| Crystal | Symmetry | Case | Theory | Remark | Formation energy [eV/atom] |
|---|---|---|---|---|---|
| BiSbTe3 | #160 | two-dimensional structure, 1L nanosheet | PBE+rVV10L | doubtful: it includes the strain energy of another functional's geometry | -0.11 |